Computed values

crystal; system; theory; remark; result
slab of Si(110) whose top-layer atoms are each capped with one H; etch step (*Si)(*SiH)2Si• + CH3F(g) → (*Si)(*SiH)2SiF + CH3(g) (the dangling bond taking F from CH3F), 1.25 nm² slab model; r2SCAN+rVV10; not checked against measurements; "reactant adsorption energy (negative if bound) -0.17 eV; E_rxn (non-interacting products minus non-interacting reactants) -1.03 eV; relative energy of the adsorbed product state (separated reactants = 0) -1.14 eV; energy required to desorb the volatile reaction product 0.11 eV"
a-SiO2 surface, F surface density 4.1 nm⁻²; ligand transfer F* + AlH(CH3)2 → H* + AlF(CH3)2, which hands H to a top Si atom (originally bonded to 3 O and 1 F), A = 1.45 nm² per surface cell; ωB97M-V//r2SCAN+rVV10 with a CCSD(T) cluster correction; "not checked against measurements; one patch of a glass that a learned potential made; the surface is metastable, as it has a lower form"; "adsorption energy before reaction (negative if bound) -0.70 eV; energy of the separated products relative to the separated reactants -0.50 eV; reaction energy with products still adsorbed, relative to the separated reactants -0.72 eV; reaction energy of the product desorption step 0.22 eV"
clean Ge(001)-(2×1); reaction GeH3C4H9(g) → GeH2C4H9* + H* (dissociative adsorption) at neighbouring atoms of two dimers in one row (bare Ge and bare Ge), lateral cell area of 2.56 nm²; RPBE//r2SCAN+rVV10; not checked against measurements; adsorption energy before reaction (negative if bound) 0.30 eV
β-Si3N4(0001) with 6.0 Si-H and 6.0 NH per nm²; etch step (*N)2(*NH)SiH + HF(g) → (*N)2SiHF···*NH2 (HF adding across the Si-N back bond (to *NH)), 1.50 nm² slab model; rev-vdW-DF2//r2SCAN+rVV10; not checked against measurements; "reactant adsorption energy (negative if bound) -0.48 eV; product energy relative to the separated reactants 0.04 eV"